DFT results

With r2SCAN+rVV10, we obtain for monoclinic Mo4SbTe7 (space group C2/m) a volume of 25.1 Å³/atom. Calculations on monoclinic HfAs2O7 (space group P2_1/c) with DFT-r2SCAN yield a calculated least direct gap of 4.98 eV. Calculations on cubic TaPtGa (space group F-43m) with DFT-r2SCAN yield a calculated band gap of 1.26 eV. With DFT-r2SCAN, we obtain for tetragonal Cu4ZnS3 (space group I-4m2) a volume of 15.7 Å³/atom. Calculations on tetragonal Hf2ZrO6 (space group P4_2/mnm) with DFT-HSE06 yield a volume of 12.6 Å³/atom. With DFT-HSE06, we obtain for hexagonal AuSc2GaO5 (space group P-6m2) a calculated band gap of 2.85 eV. Calculations on tetragonal CsGaTe2 (space group I4/mcm) with r2SCAN+rVV10 yield a density of 5.21 g/cm³, an energy above competing phases of 34 meV/atom and a cohesive energy of 3.07 eV/atom. With HSEsol, we obtain for KSrBiMoO6 (space group Pna21) a calculated least direct gap of 3.86 eV, a calculated band gap with spin-orbit coupling of 3.70 eV, a density of 4.76 g/cm³ and an energy above competing phases of 35 meV/atom. Calculations on a (101) slab of orthorhombic TaCu6Ga6 (space group Immm) with DFT-r2SCAN (remark: on the TaCu2Ga2 side of (101), N next to Ta, H to Cu and Ta) yield a barrier to splitting adsorbed NH3 in r2SCAN of 0.99 eV, a transition-state energy for splitting NH3 in r2SCAN of -0.27 eV and an energy of NH3's fragments side by side in r2SCAN of -1.43 eV. With DD-r2SCANH with spin-orbit coupling, we obtain for orthorhombic RbHgF3 (space group Pnma) an excess of the least direct gap over the band gap by DD-r2SCANH of 0.00 eV. Calculations on Cu2Au2Te5Se (space group Pmmn) with DFT-r2SCAN yield an energy of formation of 0.00 eV/atom. With DFT-r2SCAN, we obtain for orthorhombic ScHf4O9(OH) (space group Pca2_1) a bulk modulus of 190 GPa. Calculations on rhombohedral Ba3Sc2H6O3 (space group R-3c) with DFT-r2SCAN yield a volume of 14.5 Å³/atom. With DFT-HSE06, we obtain for orthorhombic Li3Sr2CuSi2O8 (space group P2_12_12) a calculated band gap of 3.74 eV. With DFT-HSE06, we obtain for tetragonal MgCdZn2Te4 (space group I-42m) a calculated least direct gap of 2.24 eV. Calculations on a (001) slab of monoclinic Ti9O2N8 (space group C2/m) with DFT-r2SCAN yield a surface energy of 1.11 J/m2. With DFT-r2SCAN, we obtain for hexagonal Zr5As4 (space group P6_3/mcm) a bulk modulus of 133 GPa. With r2SCAN+U+rVV10, we obtain for tetragonal TiWO5 (space group P4/n) a volume of 12.9 Å³/atom. Calculations on orthorhombic Ta2Nb2Ni2Pt3 (space group Cmmm) with DFT-r2SCAN yield a net moment of 0.00 μB/atom. Calculations on the (110) surface of Co19Si8B4 (space group C2) with DFT-r2SCAN yield a surface energy of 2.40 J/m2. With DFT-r2SCAN, we obtain for monoclinic Rb2HfF6 (space group C2/m) an energy of formation of -3.67 eV/atom. With DD-RSH-CAM with spin-orbit coupling, we obtain for orthorhombic PbB4O7 (space group Pmn2_1) a calculated excess of the least direct gap over the band gap by DD-RSH-CAM of 0.64 eV. Calculations on trigonal PtSn4Te2 (space group P-3m1) with DFT-r2SCAN yield a volume of 28.3 Å³/atom. Calculations on Sr2MnTiO6 (space group P63/mmc) with DFT-r2SCAN yield a volume of 11.7 Å³/atom. Calculations on orthorhombic K40Cu7AsO16Se8 (space group Fmm2) with HSEsol yield a calculated band gap with spin-orbit coupling of 1.35 eV, a density of 2.59 g/cm³ and an energy above competing phases of 17 meV/atom. With DFT-r2SCAN, we obtain for monoclinic Sc6Ge2CSe3 (space group C2/m) a net moment of 0.00 μB/atom. With r2SCAN+rVV10, we obtain for a neutral antimony vacancy in monoclinic Ag3SbTe4 (space group C2/m) a change of the net moment by a vacancy of 0.00 μB. With DFT-r2SCAN, we obtain for KCaVO4 (space group Pnma) an energy of formation of -2.85 eV/atom. Calculations on cubic RbNa2BiTe3 (space group P2_13) with r2SCAN+rVV10 yield a net moment of 0.00 μB/atom. With r2SCAN+rVV10, we obtain for InGa2AlO6 (space group Pna21) a density of 5.92 g/cm³, an energy above competing phases of 45 meV/atom and a cohesive energy of 5.31 eV/atom. With DFT-HSE06, we obtain for rhombohedral Gd15BiO24 (space group R3) a calculated band gap of 4.46 eV. Calculations on orthorhombic Ti3Sn9O16 (space group C222) with r2SCAN+U yield a mean surface energy of the equilibrium shape of 0.38 J/m², a share of the equilibrium shape on its main form of face of 31 %, a flatness of the equilibrium shape of 1.12, an elongation of the equilibrium shape of 2.91, a sphericity of the equilibrium shape of 0.80 and a formation energy of a 5 nm particle of -2.025 eV per atom.